DFT results

Compound & Space group & System & Functional & Remark & Result \\
\hline
V_O filled by two H in amorphous In-Ga-Zn-O, In:Ga:Zn = 3:1:2 & - & mean of the values at the individual sites & hybrid DFT (HSE06) & a learned potential made the glass; not checked against measurements; in r2SCAN it would probably ionise first at some sites; a larger cell would probably lower r2SCAN's barrier at most sites & smallest single-jump barrier from two H on metal atoms to molecular H$_2$ in the 0 charge state 1.14 eV \\
bare (0001) face of ruthenium & - & reaction CoCp2 → Co(C5H5)* + C5H5* (CoCp2 = bis(cyclopentadienyl)cobalt), 1.01 nm² surface unit cell & RPBE//r2SCAN+rVV10 & r2SCAN+rVV10 missed its lab check on barriers; a higher saddle may lie on the way; an unconfirmed saddle & activation barrier relative to the adsorbed state 0.40 eV; transition-state level, with the zero of energy at the separated reactants 0.43 eV \\
In-Zn-O in the amorphous phase (In:Zn at. ratio 1:3) & - & Zn atom (bonded to 4 O at 1.94 to 2.07 Å), pristine, quenched model 3 & HSE06 on r2SCAN geometries & such values missed their lab check; a learned potential made the glass; the sign means little, as η is near 1 & ⁶⁷Zn quadrupole coupling C_Q (eQV_zz/h) -22.1 MHz \\
O$_3$* → O$_2$* + O* on Rh(111) with 9.9 × 10¹⁴ O atoms/cm² present beforehand & - & 1.01 nm² surface supercell & RPBE//rev-vdW-DF2 & the layer rearranges into a higher form than its reference, and a lower one may exist; it may split as it lands; the saddle has no imaginary mode on a rigid slab; the search may have missed a lower arrangement of the layer & barrier height from the adsorbed reactant to the transition state 0.13 eV \\
amorphous indium zinc oxide (1:1 In:Zn) with one O replaced by F & - & parent site O, CN = 4: Zn (1.97 Å), In (2.17, 2.17, 2.22 Å) & DFT (r2SCAN) & a learned potential made the glass; not checked against measurements; one site in one model & O-vacancy filling reaction energy vs. ½F$_2$ (q$_{empty}$ = 0, q$_{filled}$ = +1, E$_F$ at CBM, favorable below zero) -5.30 eV; O-vacancy filling reaction energy vs. ½F$_2$ (q$_{empty}$ = +2, q$_{filled}$ = +1, E$_F$ at CBM, favorable below zero) -4.47 eV \\
the aqueous cleavage of the Si-O bond of Si(OSiH3)2(NH2)-OSiH3 (a cluster model of silicon oxynitride) by acid hydrolysis with H3O⁺ & - & 3 further explicit waters, etchant at 1 mol/L, associative path & PBE0-D3(BJ)/SMD//B3LYP-D4 & this method missed its lab check; in ωB97M-V/SMD it lies below a neighboring minimum, so is no barrier from that side & ΔG‡ for H transfer via TS3 measured from the separated reactants at 25 °C 14.4 kJ/mol \\
isolated neutral Mn–As diatomic system & - & lowest electronic state found, interaction energy divided by the bare nuclear Coulomb repulsion & scalar-relativistic r2SCAN & not checked against measurements & Coulomb screening factor for atoms 0.6 Å apart 0.0369; Coulomb screening factor for atoms 0.7 Å apart 0.0259; Coulomb screening factor for atoms 0.8 Å apart 0.0182; Coulomb screening factor for atoms 0.9 Å apart 0.0126; Coulomb screening factor for atoms 1 Å apart 0.00872; Coulomb screening factor for atoms 1.1 Å apart 0.00601 \\
zinc-blende BP & F-43m & interstitial C & hybrid DFT (HSE06) & a lower state may be missing; this method missed its lab check on levels & zero-phonon energy for electron capture at a centre of charge +1 1.02 eV; relaxation energy for electron capture in charge state +1 0.16 eV; mean phonon energy of the q → q − 1 electron-capture transition with q = +1 74 meV; lower bound on the electron–phonon coupling strength (Huang–Rhys S) for electron capture at defect charge +1 2.1; classical barrier for nonradiative electron capture in the +1 charge state 1.18 eV; emission peak energy for radiative electron capture in charge state +1 0.86 eV \\